Task: estimate the r2SCAN meta-GGA result for Nb3Co2PdSi3 (P3m1, #156).
Answer: volume 15.9 Å³ per atom